{"formula": "gas-phase formation of SiHCl2NHN(CH3)2 and HCl from SiHCl3 and (CH3)2NNH2 by protonolysis", "xc": "r²SCAN-D4//ωB97X-D3(BJ)", "remark": "the same calculation in ωB97M-V missed its lab check on activation energies", "activation enthalpy at 298 K (from separated reactants, singlet path) [kJ/mol]": 40.1}
{"formula": "SiMe3(NMe2) adsorbed on bare TiN(111), ending in Ti", "case": "undissociated, 1.08 molecules/nm²", "xc": "r²SCAN+rVV10", "remark": "the slab's magnetism is unchecked; the slab's magnetism is probably much exaggerated; at best metastable, as a reacted form is lower in r2SCAN+rVV10", "deformation energy of the surface [eV]": 0.12, "deformation energy of the adsorbate [eV]": 0.40, "interaction energy of the deformed adsorbate and surface [eV]": -1.64, "nonlocal dispersion term of the adsorption energy [eV]": -0.67}
{"formula": "clean (111) surface of rhodium", "case": "Cl atom (bonded to 3 Rh of the surface; one of 3 alike) of reacted PCl3 (split into P (on Rh) and 3 × Cl (on Rh)), coverage 1.01 × 10¹⁴ cm⁻²", "xc": "RPBE ΔSCF on r²SCAN+rVV10 geometries", "remark": "not checked against measurements; other products may be lower", "core-level Cl 2p3/2 binding-energy shift (relative to Cl bonded to P in gaseous PCl3, after adding the adsorbate-free surface's work function) [eV]": -2.75}
{"formula": "substrate-free Hf0.5Zr0.5O2 film 12 cation layers thick, cut parallel to the (110) plane of the tetragonal P42/nmc crystal", "case": "bare slab with cations ordered in alternating Hf and Zr planes, Miller indices for a 3.6 × 3.6 × 5.2 Å cell", "xc": "r²SCAN+rVV10", "remark": "this method missed its lab check; it may have no barrier to the lower form; only metastable", "change from the bulk in the spacing between cation layers 7 and 8 (counted from the face with the higher vacuum level) [%]": 0.2, "change from the bulk in the spacing between cation layers 8 and 9 (counted from the face with the higher vacuum level) [%]": 1.4, "change from the bulk in the spacing between cation layers 9 and 10 (counted from the face with the higher vacuum level) [%]": 2.0, "change from the bulk in the spacing between cation layers 10 and 11 (counted from the face with the higher vacuum level) [%]": 4.8, "change from the bulk in the spacing between cation layers 11 and 12 (counted from the face with the higher vacuum level) [%]": 5.2}
{"formula": "wurtzite AlN with Gd on 16.7% of the cation sites", "case": "stress-free, one quasi-random Al40Gd8N48 cell", "xc": "DFT (PBEsol)", "remark": "not checked against measurements", "lattice constant a [Å]": 3.234, "lattice constant c [Å]": 5.103}
{"formula": "amorphous SiO2 with 4.1 OH per nm²", "case": "reaction O-H* + Ru(C6H6)(chd) → O-Ru(C6H6)(chd·H)* (Ru(C6H6)(chd) = (benzene)(1,3-cyclohexadiene)ruthenium) at a full inhibitor layer of acetic acid (bound by AcOH + OH* → C2H3O2* + H2O; 3.4 per nm²), 1.45 nm² cell, gas at 10 Pa", "xc": "transition-state theory on r²SCAN+rVV10", "remark": "not checked against measurements; a spectator ligand has slipped on or left its metal; one patch of a glass that a learned potential made; the product can fall back, so it assumes a further step that takes 1 s; the slab has a lower form; with estimated vibrations", "log10 of the net rate per site in s⁻¹, ignoring competing reactions (150 °C)": -24.2, "log10 of the net rate per site in s⁻¹, ignoring competing reactions (250 °C)": -21.8, "log10 of the net rate per site in s⁻¹, ignoring competing reactions (350 °C)": -20.7}
{"formula": "gaseous InEt2", "case": "name: diethylindium", "xc": "CCSD(T)//ωB97X-D3(BJ)", "remark": "not checked against measurements", "vertical ionization energy [eV]": 6.57, "adiabatic ionization energy [eV]": 5.70, "vertical electron affinity [eV]": 0.92, "adiabatic electron affinity [eV]": 1.35, "anion vertical detachment energy [eV]": 1.55}
{"formula": "F-covered fcc Al(111), 8.1 F atoms nm⁻², random deposition followed by annealing", "case": "mean over 2 configurations, 111 Å² surface unit cell", "xc": "LAK + Boltzmann transport", "remark": "the same calculation in r2SCAN missed its lab check", "diffuseness 1 - p of electron scattering (share of drift momentum lost, 0 if specular)": 0.867, "added resistivity times thickness per surface of a thick film [μΩ cm nm]": 8.38}
{"formula": "dissociation step *CHCCHCHCO → *CCHCHCO + *CH on the (110) facet of Mo", "xc": "r²SCAN+rVV10//rev-vdW-DF2", "remark": "the same calculation in rev-vdW-DF2 missed its lab check", "activation barrier from the adsorbed reactant [eV]": 0.79}
{"formula": "Ni(CO)4* on Ni/Si-terminated NiSi(111) with Si* preadsorbed at 5.2 nm⁻²", "case": "in-plane cell area 1.16 nm²", "xc": "rev-vdW-DF2", "remark": "the surface itself rearranges; an adsorbed state may be short-lived", "shortest bond from adsorbate Ni to surface Si [Å]": 2.39, "shortest bond from adsorbate Ni to surface Ni [Å]": 2.53, "shortest bond from adsorbate C to surface Ni [Å]": 1.93, "shortest bond from adsorbate C to surface Si [Å]": 1.88, "shortest bond from adsorbate O to surface Si [Å]": 1.72, "longest Ni-C bond length within the adsorbate [Å]": 2.08}
{"formula": "W(110) bearing 0.9 terrace F per nm²", "case": "etch step *WF3 + *F → WF4(g) (the W is an adatom, and takes F from the terrace), surface area of 1.13 nm² per cell", "xc": "r²SCAN+rVV10", "remark": "a structure isn't fully relaxed", "zero-point correction to the reaction energy (to the separated products) [eV]": -0.02}
{"formula": "bare m-HfO2(-111) surface", "case": "surface O atom (bonded to 2 Hf, and to C of the adsorbate; level with the adsorbate-free surface's top heavy atom) beside intact adsorbed HCOOH, coverage 0.76 × 10¹⁴ cm⁻²", "xc": "r²SCAN on r²SCAN+rVV10 geometries", "remark": "at best metastable, as a reacted form is lower", "Bader charge of O (ground state) [e]": -1.26, "Bader charge of O (with the core hole, counting its charge) [e]": -0.74}
{"formula": "Ir", "sg": "Fm-3m", "case": "Pt on Ir's site at the 1/2⟨110⟩ edge dislocation, Burgers vector 1/2⟨110⟩, line along ⟨112⟩, glide plane (111), one defect per 9.4 Å of line", "xc": "DFT (PBEsol)", "distance from Pt to its nearest atom (at the core) [Å]": 2.64, "Löwdin charge of Pt (at the core) [e]": 0.25, "distance of its best site from the core's centre [Å]": 3.5, "excess Voronoi volume of its best site in the clean core [%]": 8.3}
{"formula": "one N atom replacing one O atom in a-InGaZnO4", "case": "at an O site originally bonded to Ga at 1.92 Å, Zn at 2.00 Å, Ga at 2.11 Å, In at 2.25 Å", "xc": "r2SCAN meta-GGA", "remark": "a learned potential made the glass; not checked against measurements, and a related check on crystals missed; a single hole may be bound too weakly; one site in one model", "effective correlation energy U [eV]": 0.06}
{"formula": "second intermediate in the aqueous cleavage of the Si-O bond of Si(OH)3-OAs(OH)2 (a cluster model of arsenic-doped oxide) by H3PO4", "case": "3 further explicit waters, etchant at 1 mol/L, associative path; at this point: adduct", "xc": "B3LYP-D4/C-PCM", "Si-O distance (bond to the leaving group) [Å]": 1.975}
{"formula": "Hf0.5Zr0.5O2 (polar orthorhombic Pca2₁) doped with Eu on 6.25% of the cation sublattice and charge-balanced by vacancies on 1.56% of O sites", "case": "fully relaxed Hf15Zr15Eu2O63 supercell, one special quasi-random structure", "xc": "DFT-LDA", "remark": "not checked against measurements", "mean optical permittivity": 5.27}